Calculated properties

crystal; case; theory; remark; result
α-quartz SiO₂(0001) with 9.7 Q2 silanols (OH groups) per nm²; "etch step (*O)Si(OH)3 + HCOOH(g) → *OH + Si(OCHO)(OH)3(g) (HCOOH breaking the last Si-O back bond; once the site has reacted with 1 H2O), in-plane supercell area: 1.44 nm2"; transition-state theory on ωB97M-V//r2SCAN+rVV10; r2SCAN+rVV10 missed its lab check on barriers; "log10 of the gas-surface reaction rate per open site in s⁻¹ at 1 Torr and 25 °C, gas phase as the initial state -25.5; log10 of the gas-surface reaction rate per open site in s⁻¹ at 1 Torr and 250 °C, gas phase as the initial state -14.8; log10 of the gas-surface reaction rate per open site in s⁻¹ at 1 Torr and 600 °C, gas phase as the initial state -8.9; lg(k/s⁻¹) at 25 °C, reactant already adsorbed -24.7; lg(k/s⁻¹) at 250 °C, reactant already adsorbed -9.4; lg(k/s⁻¹) at 600 °C, reactant already adsorbed -1.2"
2×1 reconstruction of the clean Si(001) surface; reaction SiHCl3(g) → SiCl3* + H* (dissociative adsorption) at the two atoms of one dimer (bare Si and bare Si), 2.36 nm² simulation cell; transition-state theory on rev-vdW-DF2//r2SCAN+rVV10; r2SCAN+rVV10 missed its lab check on barriers; "common logarithm of the barrier-crossing frequency per free site, in s⁻¹, from the gas at 1 Torr and 400 °C 1.1; common logarithm of the barrier-crossing frequency per free site, in s⁻¹, from the gas at 1 Torr and 600 °C 1.2; common logarithm of the barrier-crossing frequency per free site, in s⁻¹, from the gas at 1 Torr and 800 °C 1.3; common logarithm of the barrier-crossing frequency per free site, in s⁻¹, from the gas at 1 Torr and 1000 °C 1.4; common logarithm of the rate constant in s⁻¹ for the adsorbed reactant to cross the barrier at 400 °C 9.6; common logarithm of the rate constant in s⁻¹ for the adsorbed reactant to cross the barrier at 600 °C 10.1"